First-principles data

When a gain peak (mostly the wag of CH2 bonded to C and S) in the infrared difference spectrum (after less before, reacting groups only, field normal to the surface, 20 cm-1 line width) of the step EtSH → SEt* + H* (EtSH dissociates at a bond to H) on bare Cu(111) (0.9 nm² cell) is calculated with r2SCAN+rVV10 (remark: not checked against measurements; the product may have lower forms), the IR intensity gain per cell, expressed as a single line of equal peak height is 11 km/mol.
We ran r2SCAN on platinum silicide (PtSi) in Pnma (MnP-type cell with c > a > b, [010] shear loading on (101), otherwise stress-free) (remark: in r2SCAN the structure is unstable, or nearly so, even before it's strained) and found that its Cauchy shear stress τ under 15.4% shear deformation is 6.51 GPa, its Cauchy shear stress τ under 17.5% shear deformation is 6.33 GPa and its Cauchy shear stress τ under 21% shear deformation is 3.40 GPa.
We ran LAK on r2SCAN geometries on an O atom (bonded to 2 Ga and 1 Zn; 3.34 Å from the defect) at an O vacancy (charge +2; the missing O was bonded to 3 Ga; nearest metals Ga at 1.7 Å, Ga at 2.4 Å, Ga at 2.7 Å, Ga at 2.9 Å and Ga at 3.2 Å) in amorphous Ga-Zn oxide (Ga:Zn = 5:1) (remark: such values missed their lab check; a learned potential made the glass) and found that its ¹⁷O QCC (C_Q) is 4.39 MHz.
When a Si vacancy with N in place of C beside it near the interface of SiO2 on the polar faces of 4H-SiC (4H-SiC(0001) Si-face/SiO₂, interface no. 1, 3.2 Å on the semiconductor side) is calculated with r2SCAN (remark: one site in one model; a broken-symmetry spin state; the same calculation in HSE06 missed its lab check), the thermodynamic transition level ε(0/-1) relative to the 4H-SiC valence band maximum is 0.95 eV.
We ran r2SCAN molecular dynamics on one impact of a neutral 25 eV Ar atom on a-Al₂O₃ with F (reconstructed) (normal incidence, aim point 0.1 Å from the highest-lying Al, line–atom distances 0.84 Å (F, 1.3 Å above top) and 0.10 Å (Al, at top), 0 K slab) (remark: not checked against measurements; one trajectory, not a mean; a learned potential made the glass) and found that its number of lost slab bonds between the atoms that remain, after relaxing is 2 and its number of new slab bonds among the atoms that stay, after relaxing is 2.
We ran r2SCAN on r2SCAN+rVV10 geometries on a free-standing (001) slab of polar orthorhombic (Pca21) ZrO₂ with 8 cation layers (polar axis [001], adsorbed species: OH⁻ (positive face) and H⁺ (negative face), 1 each per 27 Å²) (remark: not checked against measurements; rough, as the bare film leaves this phase) and found that its reaction energy relative to the bare film per pair of charges added to the surfaces, with uptake of H₂O (negative if favorable) is -0.492 eV.
When Au_Si in zinc-blende GeSi (modeled as ordered, q = +1 defects at 1E20/cm³, no phonon scattering by electrons or holes) is calculated with HSE06 (partly with r2SCAN force constants) + T-matrix and Boltzmann transport (remark: the same calculation in r2SCAN missed its lab check on dopants that give free carriers; rough, as its electronic state depends on the k-points; the real, disordered material conducts heat much less well; rough, as an atom is too loosely held to be harmonic; the force constants are rough), the average mass-only phonon-defect scattering rate at 0.5 THz is 0.055 ns⁻¹, the average mass-only phonon-defect scattering rate at 1 THz is 1.2 ns⁻¹, the average mass-only phonon-defect scattering rate at 1.5 THz is 13 ns⁻¹, the average mass-only phonon-defect scattering rate at 2 THz is 180 ns⁻¹, the average mass-only phonon-defect scattering rate at 3 THz is 55 ns⁻¹ and the average mass-only phonon-defect scattering rate at 4 THz is 38 ns⁻¹.
We ran r2SCAN+rVV10 on a single Cr atom adsorbed at a close-packed step of Ag(100) (remark: this method missed its lab check on barriers) and found that its Ea for hopping on the upper terrace is 0.438 eV, its ledge diffusion barrier, hopping at the foot of the step is 0.291 eV, its E_hop for descent over the step (from the upper edge) is 0.664 eV, its EES (hopping), descent saddle relative to terrace saddle is 0.292 eV, its step-descent barrier by exchange, from the upper step edge is 0.444 eV and its saddle-point energy for step descent by exchange relative to the terrace-diffusion saddle point is 0.072 eV.
When a Ga atom (bonded to 5 O; 3.89 Å from the defect) at interstitial H (charge -1; as H on metal; nearest metals Ga at 1.6 Å, Ga at 2.0 Å, Ga at 3.1 Å, Ga at 3.6 Å and Ga at 3.6 Å) in amorphous Ga₂O₃ is calculated with HSE06 on r2SCAN geometries (remark: such values missed their lab check; a learned potential made the glass; usually not the lowest form at this charge), the gallium-71 quadrupolar coupling C_Q is -30.6 MHz.
When B on Si's site next to Zr on Si's site in alpha-quartz SiO2 in P3221 (charge 0, spin 1/2, about C1 symmetry, nucleus: Zr with 5 O at 1.91 to 2.84 Å, part of the defect, 2.06 Å from the atom with the most spin) is calculated with DD-PBE0 on HSE06 geometries (remark: the isotropic part is numerically unsure by about 3 MHz; the isotropic part lacks core polarization), the isotropic hyperfine parameter a for zirconium-91 is 2.54 MHz.
We ran PBE0-D3(BJ)//ωB97X-D3(BJ) on the gas-phase dissociation Ta(CH2SiMe3)Cl4 → Ta(CH2SiMe3)Cl3 + Cl (remark: not checked against measurements) and found that its bond dissociation energy at 0 K is 3.92 eV.
When the (111) face of aluminum arsenide (AlAs) in F-43m (19.7 Å slab model cleaved between layers separated by 2.46 Å to expose aluminum and arsenic on opposite faces, atomic positions optimized in the 1×1 cell) is calculated with r2SCAN (remark: may depend on the slab's thickness), the work function Φ (on the side cut with Al outermost) is 3.90 eV and the work function Φ (on the side cut with As outermost) is 5.36 eV.
We ran transition-state theory with Eckart tunneling on r2SCAN-D4//ωB97X-D3(BJ) on the gas-phase oxidative addition Ir(acac)(cod) + CH4 → IrH(acac)(CH3)(cod) (acac: acetylacetonate, cod: 1,5-cyclooctadiene) (remark: the same calculation in ωB97M-V missed its lab check on rates; may be far slower at low pressure) and found that its base-10 logarithm of the limiting high-pressure rate constant k∞ in cm³ molecule⁻¹ s⁻¹ at 100 °C is -29.7, its base-10 logarithm of the limiting high-pressure rate constant k∞ in cm³ molecule⁻¹ s⁻¹ at 200 °C is -26.2, its base-10 logarithm of the limiting high-pressure rate constant k∞ in cm³ molecule⁻¹ s⁻¹ at 300 °C is -23.8 and its base-10 logarithm of the limiting high-pressure rate constant k∞ in cm³ molecule⁻¹ s⁻¹ at 400 °C is -22.1.
We ran binary-encounter-Bethe (BEB) theory on Hartree-Fock orbitals with an ωB97M-V threshold on gaseous GaCl(NEt2) (name: chloro(diethylamido)gallium) (remark: this method missed its lab check) and found that its maximum total electron-impact ionization cross section is 18.6 Å².
When an In atom (bonded to 4 O; to 5 O without the defect; 3.29 Å from the defect) at interstitial H (charge -1; as H on metal; nearest metals Zn at 1.7 Å, In at 2.0 Å, Ga at 3.0 Å, In at 3.3 Å and Zn at 3.4 Å) in amorphous oxide with a metal composition of In:Ga:Zn = 3:2:1 is calculated with HSE06 on r2SCAN geometries (remark: such values missed their lab check, which had only other elements; a learned potential made the glass; usually not the lowest form at this charge; includes a lasting rearrangement of the glass), the ¹¹⁵In NMR quadrupolar coupling parameter C_Q is 312 MHz.
When an oxygen vacancy near the a-SiO₂/β-Ga₂O₃(-201) interface (5.1 Å into the amorphous SiO2 from interface 1, total charge 0, reaction: Si-Si + a free H atom → Si• + H-Si, or a bridge of H) is calculated with r2SCAN+rVV10 (remark: one path at one site in one model; the start is hardly a minimum; not checked against measurements), the EIS relative to neutral site + free H atom is -0.06 eV.
When a nearest-neighbor Ga_Al–Zn_Al pair in wurtzite AlN in P6₃mc (charge +1, spin 1, about Cs symmetry, nucleus: Ga with 4 N at 1.92 to 1.98 Å, part of the defect, 4.93 Å from the atom with the most spin) is calculated with HSE06 (remark: the isotropic part lacks core polarization), the isotropic hyperfine parameter a(⁶⁹Ga) is -42.4 MHz and the axial hyperfine coupling constant b of ⁶⁹Ga (with A∥ = a + 2b) is 1.32 MHz.
We ran TASK on r2SCAN+rVV10 geometries on a polar orthorhombic Hf₀.₅Zr₀.₅O₂(111) thin film (space group Pca2_1) with platinum (111) top and bottom electrodes shorted together (6 cation planes thick, ordered alloy, fcc Pt strained to fit the film, abrupt single-domain model, polarization counted from cubic fluorite, with 1/2 O removed for each outermost cation at its top interface, polarized toward the top interface) (remark: the same calculation in HSE06 missed its lab check; an electrode reconstructed) and found that its electron Schottky barrier height with polarization pointing away from the interface is 2.86 eV, its Φn (P pointing toward the interface) is 2.56 eV, its hole SBH at the interface on the tail side of the polarization vector is 2.46 eV and its hole injection barrier at the electrode to which the polarization points is 2.76 eV.
We ran HSE06+D3(BJ) on an S vacancy with added NH near the interface of amorphous SiO₂ on single-layer MoS₂ (1.5 Å from interface 1, on the MoS₂ monolayer side) (remark: one site in one model; not checked against measurements) and found that its EB vs. free NH radical, positive if bound, constant charge 0 is 6.53 eV, its binding energy (positive if bound) relative to a free NH radical (Fermi level at the VBM of monolayer MoS2) is 6.53 eV and its binding energy (positive if bound) relative to a free NH radical (Fermi level at mid-gap of monolayer MoS2) is 6.53 eV.
We ran PBEsol on the band of the C-H stretch of CH3 bonded to two Si (the highest in wavenumber of 3 such; one mode per cell) at the reacting site after the step SiMe3(NMe2) → SiMe3* + NMe2* on bare (0001)-oriented β-Si₃N₄ surface (cell area 1.5 nm²) (remark: the product may have lower forms) and found that its average length of the bonds undergoing the stretching vibration is 1.098 Å.
We ran optB88-vdW//rev-vdW-DF2 on bond scission in adsorbed SiFN(CH₃)₂ yielding SiN(CH₃)₂* + F* on the Ni/Si termination of NiSi(010) (Miller indices for b < a < c) (remark: the same calculation in rev-vdW-DF2 missed its lab check) and found that its forward barrier Ea,fwd, referenced to the adsorbed reactant is 0.92 eV.
When Zr diffusion along the Σ7 (21-30)[0001] symmetric tilt grain boundary in hcp Ru is calculated with RPBE (remark: the same calculation in r2SCAN missed its lab check), the relative energy of substitutional Zr, referenced to the most stable Zr state there is 0.00 eV, the relative energy of the substitutional Zr–vacancy pair on Ru sites, referenced to the most stable Zr state there is 1.08 eV and the relative energy of the Zr interstitial or interstitialcy, referenced to the most stable Zr state there is 0.87 eV.
We ran r2SCAN on Ag_Si in zinc-blende SiC (net spin moment: 2 μB for charge +1, 3 μB for charge 0) (remark: the carrier changes its orbital on the way; such barriers missed their lab check, and real ones can be far lower) and found that its classical activation energy for electron capture at charge +1, from the CC diagram is 2.22 eV and its Marcus barrier for hole capture in charge state 0 is 0.00 eV.
When (La, W) co-doped anatase TiO₂ (2 La_Ti + 1 W_Ti in 8 f.u.) (lowest-energy config. found, stress = 0, SG P1, ideal anatase axes, a ≤ b, single domain, const. strain, T = 0 K) is calculated with LDA (remark: the same calculation in r2SCAN+rVV10 missed its lab check; the anatase cell is probably only metastable; the anatase cell is partly reconstructed), the average static permittivity ⟨εs⟩ is 19.4, the static dielectric tensor component εaa is 24.2 and the static dielectric tensor component εbb is 17.6.
When Ge diffusion via vacancies in zirconium boride (ZrB₂) in P6/mmm (Zr sublattice, paired with V_Zr, rich limits at the elemental references or the onset of spontaneous vacancy formation, other compounds not considered) is calculated with r2SCAN (remark: this method missed its lab check; may not be converged with the cell's size; diffusion in real samples may be far faster), the activation energy of diffusion with equilibrium vacancies, Zr-rich is 8.83 eV and the activation energy of diffusion with equilibrium vacancies, B-rich is 5.63 eV.
Experiment gives Pt (fcc (A1), Fm-3m) a work function of 5.3 eV (thermionic). We ran RPBE on rescaled PBEsol geometries on the (243) face of Pt in Fm-3m (miscut from (111), without reconstruction) (remark: not checked against measurements) and found that its work function Φ is 5.33 eV.
When the reaction Mn* + 2 Cl* + HBr(g) → Mn vacancy + MnClBr(g) + HCl(g) at a top Mn atom (originally bonded to 5 Cl) on MnCl₂(10-14) (1.58 nm² surface cell) is calculated with rev-vdW-DF2//r2SCAN+rVV10 (remark: r2SCAN+rVV10 missed its lab check on which materials etch), the energy change of the overall reaction per etched atom is 2.22 eV.
When the aqueous cleavage of the Si-N bond of Si(NH2)(OH)2-NH2 (a cluster model of silicon nitride) by H2PO4⁻ (3 further explicit waters, etchant at 1 mol/L, associative path) is calculated with LC-ωPBE-D3(BJ)/SMD//B3LYP-D4 (remark: this method missed its lab check; the change with temperature is unreliable; ωB97M-V's Si-N barriers are far below those from measured etch rates), the log10 of the per-bond transition state theory rate in s⁻¹ at 80 °C in 1 M etchant is 7.6 and the log10 of the per-bond transition state theory rate in s⁻¹ at 160 °C in 1 M etchant is 6.8.
When the reaction O-H* + SnCl2 → O-SnCl* + HCl (first ligand exchange) on hydroxylated rutile SnO2(110), with 4.7 terminal OH and 4.7 bridging OH per nm² (1.29 nm² cell) is calculated with RPBE//r2SCAN+rVV10 (remark: not checked against measurements; other bonds change too; sensitive to the slab's thickness), the pre-reaction adsorption energy, negative when bound is -0.38 eV.
We ran r2SCAN on an O atom (bonded to 2 In and 2 Zn; 3.79 Å from the defect) at an O vacancy with one H 2.4 Å away (charge -1; as H on metal; the missing O was bonded to 2 In, 1 Ga and 1 Zn; the metals nearest to the vacant site are In at 1.5 Å, In at 1.8 Å, Zn at 2.6 Å, Ga at 2.9 Å and Zn at 3.7 Å) in amorphous oxide with a metal composition of In:Ga:Zn = 5:1:3 (remark: not checked against measurements; a learned potential made the glass; it may ionize in a larger cell; metals trap two of the electrons, and in HSE06 such forms are almost never as stable as charge +1; without the cell's charged background, about 0.2 eV higher per unit of positive charge; with the core hole its sign may differ) and found that its O 1s XPS binding energy shift (initial-state approximation) referenced to the mean of all O sites in the defect-free film is 0.31 eV and its initial-state chemical shift of the O 1s XPS binding energy from the same atom's defect-free value is -0.01 eV.
We ran ωB97M-V//ωB97X-D3(BJ) on the gas-phase dissociation V(NtBu)H3⁺ (rearranged) → V(NtBu)H2⁺ (rearranged) + H (remark: not checked against measurements; unsure, as CCSD(T) disagrees; spin-contaminated; lacks the spin-orbit correction) and found that its fragmentation energy at 0 K is 1.97 eV.
When Si-terminated ZrSi₂(021) with one Zr atom 4.3 Å below the surface replaced by Pt (b > a > c) is calculated with BEEF-vdW on rescaled rev-vdW-DF2 geometries (remark: the same calculation in rev-vdW-DF2 missed its lab check on pure metals), the Pt-for-Zr substitution energy vs. solid platinum and zirconium is 2.96 eV and the segregation energy relative to the equivalent site 4.6 Å below the surface (negative if this site is favored) is 0.19 eV.